crystal & system & theory & remark & shortest Ti-N bond distance [Å] & maximum Ti–N bond length [Å] & interatomic distance of the Ti-Cl bond (substrate to adsorbate) [Å] \\
\hline
TiN(100) (clean surface) & surface Ti atom (bonded to 5 N, and to Cl of the adsorbate; level with the adsorbate-free surface's top heavy atom; one of 2 alike) beside the adsorbed product of the step MoO2Cl2 → MoO2Cl* + Cl*, adsorbate coverage of 0.86 per nm² & r2SCAN+rVV10 & the product may have lower forms & 2.10 & 2.14 & 2.57 \\